DFT results

Q: What does PBEsol give for a neutral cobalt vacancy defect (Vac_Co) (next to 6 Co, 6 Ga and 2 Ge) in Ga₅Co₆Ge in Cmmm, No. 65 (36-atom simulation cell)?
A: The density of states within about 0.4 eV of the Fermi energy is 0.588 states/eV per atom, the spin polarisation near the Fermi level is 4.23 %, the net spin magnetization integrated over the cell is 1.576 Bohr magnetons and the maximum local spin moment is 0.427 Bohr magnetons.

Task: estimate the r2SCAN result for InAl₇Pt₆Si in P1, No. 1.
Answer: density of states within about 0.4 eV of the Fermi energy 0.178 states/eV per atom, VRH shear modulus G 77.39 GPa, Young's modulus (Voigt–Reuss–Hill average) 200.9 GPa, energy of mixing ΔE_mix (reference states: Pt₆In₈Si and Pt₆Al₈Si, both in space group R3̄) 20.11 meV per atom, VRH Poisson's ratio 0.298 and speed of sound (longitudinal, polycrystalline) 5.130 km s⁻¹

Task: estimate the HSE06 result for Bi₃Sr₅O in Fmmm, No. 69 (remark: doubtful: the average over energy may be far from the value at the Fermi level itself, and can even change the other way).
Answer: density of states within about 0.4 eV of the Fermi energy 0.243 states/eV per atom

Task: estimate the rVV10 result for YTa7Se4 in Imm2 (far pair).
Answer: density of states within about 0.4 eV of the Fermi energy 0.522 states/eV per atom and binding energy E_b of the defect pair (negative for attraction) -2.651 eV